We ran DFT (r2SCAN) on InS2H (Pmn21, no. 31) and found that its electron band mass is 0.22 m₀. When C4H10N2S (P21/c, no. 14) is calculated with r2SCAN+rVV10, the electron band mass is 5.20 m₀. We ran DFT (r2SCAN) on PbNaB5O9 (P21/c, no. 14) and found that its electron band mass is 2.00 m₀. We ran r2SCAN+rVV10 on ZrAg2Rb2SeS3 (P1, no. 1) and found that its electron band mass is 0.43 m₀.